Simulation summary

BiIn2Se (R-3m), at the lattice parameters of In2BiTe by DFT-LDA => bulk modulus 38 GPa
ZnAuRhTa (I-4m2) by PET-OMat-S (machine-learned potential) => bulk modulus 173 GPa
AlCd2AgS4 (Aem2) by SevenNet-0 (machine-learned potential) => bulk modulus 53 GPa
In6AgBa (P4/mmm) by GGA-PBEsol => bulk modulus 46 GPa